{"formula": "HfZr2Se6", "case": "sheet", "xc": "optB88-vdW", "VBM depth below vacuum [eV]": 6.0}